Calculated properties

Crystal	Symmetry	Theory	Result
LiBiSeS	Cmc2₁, #36	r2SCAN+D4	density ρ 5.52 g/cm3
CaLuRh4	F-43m	DFT-PBEsol	density ρ 10.25 g/cm3; DOS at E_F 0.69 per eV per atom
TiGaAl₂	I4/mmm, #139	DFT-r2SCAN	density ρ 4.56 g/cm3; decomposition energy (negative if stable) -2 meV atom⁻¹; cohesion energy 4.12 eV/atom; DOS at E_F 0.36 per eV per atom
KInO	R3m, #160	r2SCAN+rVV10	density ρ 4.64 g/cm3; cohesion energy 3.36 eV/atom